Computed values

monoclinic Au6Zr2Sc [C2/m, monoclinic], neutral Zr antisite on the Au site (ZrAu) (next to 5 Au, 1 Sc and 4 Zr), 27-atom host supercell, chemical potentials taken from the elemental phases by HSE06 (remark: doubtful: it includes the strain energy of another functional's geometry) → energy of formation 1.64 eV
rhombohedral ordered W0.875Mo0.125 [R-3m, rhombohedral], neutral N interstitial (N_i), 32-atom host supercell, W-rich regime by PBEsol → energy of formation 1.00 eV
triclinic Nb2SnBaO8 [P-1, triclinic], neutral Nb vacancy (VNb), 36-atom host supercell, chemical potentials taken from the elemental phases by GAM (remark: doubtful: it includes the strain energy of another functional's geometry) → energy of formation 11.74 eV
tetragonal AlPd12Mg3 [P4/mmm, tetragonal], neutral Mg vacancy (VMg) (site 1 of 2), 32-atom host supercell, chemical potentials taken from the elemental phases by mBEEF (remark: doubtful: it includes the strain energy of another functional's geometry) → energy of formation 3.31 eV
monoclinic ordered MoS0.25Se0.25Te1.5 [Cm, monoclinic], neutral Te vacancy (VTe) (site 5 of 6), 24-atom host supercell, chemical potentials taken from the elemental phases by PET-OMat-S (machine-learned potential) (remark: doubtful: it includes the strain energy of another functional's geometry) → energy of formation 2.50 eV
tetragonal TlRbClBr [P4/mmm, tetragonal], neutral Cl antisite on the Br site (ClBr), 32-atom host supercell, chemical potentials taken from the elemental phases by r2SCAN+rVV10 → energy of formation -0.30 eV
tetragonal GaPd2Mn [I4/mmm, tetragonal], neutral Pd vacancy (VPd), 32-atom host supercell, chemical potentials taken from the elemental phases by PBEsol → energy of formation 1.93 eV
tetragonal Zn4ScLa3 [P4/mmm, tetragonal], neutral Zn antisite on the La site (ZnLa) (12-fold site), 32-atom host supercell, chemical potentials taken from the elemental phases by optB88-vdW (remark: doubtful: it includes the strain energy of another functional's geometry) → energy of formation 0.64 eV